compound  symmetry  case  functional  result
rhombohedral Cu3ZnGa3  R-3m  start: r²SCAN  G0W0 from r2SCAN  excited-electron lifetime at 2 eV from one-shot GW 14.0 fs; G0W0 electron inelastic mean free path at 2 eV 12.6 nm; inelastic lifetime τ of 2 eV holes in the G0W0 approximation 16.5 fs; inelastic scattering length of holes at 2 eV in the G0W0 approximation 9.8 nm; G0W0 electron inelastic mean free path at 5 eV 3.7 nm
hexagonal ScZr  P-6m2  -  G0W0 from r2SCAN  excited-electron lifetime at 2 eV from one-shot GW 3.8 fs; G0W0 electron inelastic mean free path at 2 eV 0.9 nm; G0W0 electron inelastic mean free path at 5 eV 0.3 nm; inelastic lifetime τ of 2 eV holes in the G0W0 approximation 1.8 fs; inelastic scattering length of holes at 2 eV in the G0W0 approximation 0.7 nm